Simulation summary

r2SCAN+rVV10 gives C12H14O4S (P21) an electrons per atom (filled shells, C 2p) of 2.8, a band centre from the valence band top (filled shells, C 2p) of -4.59 eV, an electrons per atom (filled shells, H 1s) of 0.7, a band centre from the valence band top (filled shells, H 1s) of -5.03 eV, an electrons per atom (filled shells, O 2p) of 4.6 and a band centre from the valence band top (filled shells, O 2p) of -3.53 eV.
r²SCAN gives LaRh2Ga3 (P6/mmm) an elastic constant (C11) of 142 GPa, an elastic constant (C12) of 110 GPa, an elastic constant (C13) of 110 GPa, an elastic constant (C33) of 213 GPa and an elastic constant (C44) of 47.5 GPa.
r²SCAN gives PrSi2 (I41/amd) (remark: 4f levels left out) a calculated band gap of 0.00 eV. As measured, PrSi2 (I41/amd) has a band gap of 0 eV (tetragonal, metallic, no gap).
HSE predicts that MnCrSe4 (C2/m) has a calculated band gap of 0.00 eV.
HSE gives K2TlZn2F7 (I4/mmm) a calculated least direct gap of 5.76 eV, a calculated band gap with spin-orbit coupling of 5.44 eV and a calculated least direct gap with spin-orbit coupling of 5.51 eV.
HSE predicts that Rb2KPdO2 (Pnnm) has a calculated least direct gap of 1.90 eV.
r²SCAN predicts that La2NiIr3As4 (P-4m2) has a sizes of spin moments (with spin-orbit coupling, Ni) of 0.64 μB.
r²SCAN predicts that NiRu2Rh2 (C2/c) has a plasma frequency of 3.91 eV, a rms Fermi velocity of 2.60 ×10⁵ m/s, a resistivity times mean free path of 9.47 ×10⁻¹⁶ Ω m², a lowest plasma frequency of 3.68 eV, a highest plasma frequency of 4.10 eV and a resistivity times mean free path along best axis of 8.78 ×10⁻¹⁶ Ω m².
r²SCAN predicts that Y12Pd6Bi (Im-3) has a states at the Fermi level of 0.53 per eV per atom.
HSE predicts that Zn3FeO4 (Amm2) has a sizes of the largest moments within atomic spheres (Fe) of 3.30 μB.
r2SCAN+rVV10 predicts that ordered Sr0.5Ca0.5Se (P4/nmm) has a distance to the next valence band of 0.00 eV.
r2SCAN+rVV10 gives RbNiUSe3 (Cmcm) a states at Fermi level with spin-orbit coupling of 0.37 per eV per atom.
r²SCAN predicts that SrPt2Cd4 (P42/mnm) has a unscreened plasma energy of free electrons of 5.43 eV, a least unscreened plasma energy over polarisations of 5.02 eV, a lowest plasmon of 8.00 eV, a plasmonic quality −ε1/ε2 at 633 nm of 0.64, a sunlight absorbed by an opaque piece of 36 % and a daylight through a 10 nm film of 35 %.
r²SCAN gives HP2-silicon disulfide (P21/c) a bulk modulus of 24 GPa.
r2SCAN+U predicts that CaZn2MnF8 (I-4) has an energy above hull of 27 meV/atom and a density of 4.34 g/cm³.
r²SCAN predicts that CrFeCoAl (F-43m) has a colour CIELAB (L*) of 82, a colour CIELAB (a*) of -4, a colour CIELAB (b*) of 9 and a colour CIELAB (C*) of 10.